With BEEF-vdW, we obtain for BiSn2Cd2Sb3 in C2, no. 5 (remark: doubtful: it includes the strain energy of another functional's geometry) a CdSnBi2–CdSnSb2 mixing energy (I-42d endmembers as reference) of 0.696 meV/atom.